First-principles data

formula; symmetry; method; result
NbRuGe; P-62m; r2SCAN; "imaginary part of the interband dielectric function at 0.5 eV 68; imaginary part of the interband dielectric function at 0.75 eV 57; imaginary part of the interband dielectric function at 1 eV 37; imaginary part of the interband dielectric function at 1.25 eV 29; imaginary part of the interband dielectric function at 1.5 eV 28; imaginary part of the interband dielectric function at 2 eV 34"
ordered LaGa1.5Al1.5; P-6m2; r2SCAN; "imaginary part of the interband dielectric function at 3 eV 14; imaginary part of the interband dielectric function at 5 eV 10"
InZn3Pt4Sr2; P-4m2; r2SCAN; "imaginary part of the interband dielectric function at 3 eV 8.4; imaginary part of the interband dielectric function at 5 eV 5.1"
AlSc4GeN2; P-6m2; r2SCAN; "imaginary part of the interband dielectric function at 3 eV 9.0; imaginary part of the interband dielectric function at 5 eV 7.6"
Zn11Ba3; Immm; r2SCAN; "imaginary part of the interband dielectric function at 0.5 eV 76; imaginary part of the interband dielectric function at 0.75 eV 45; imaginary part of the interband dielectric function at 1 eV 33; imaginary part of the interband dielectric function at 1.25 eV 22; imaginary part of the interband dielectric function at 1.5 eV 20; imaginary part of the interband dielectric function at 2 eV 17"
AgSr2As; Amm2; r²SCAN+rVV10; "imaginary part of the interband dielectric function at 0.5 eV 17; imaginary part of the interband dielectric function at 0.75 eV 8.7; imaginary part of the interband dielectric function at 1 eV 6.4; imaginary part of the interband dielectric function at 1.25 eV 5.3; imaginary part of the interband dielectric function at 1.5 eV 7.6; imaginary part of the interband dielectric function at 2 eV 17"
Re2BiO6; C2/c; r2SCAN; "imaginary part of the interband dielectric function at 3 eV 4.1; imaginary part of the interband dielectric function at 5 eV 5.2"
ScSe3; Cmcm; r²SCAN+rVV10; "imaginary part of the interband dielectric function at 3 eV 7.2; imaginary part of the interband dielectric function at 5 eV 7.8"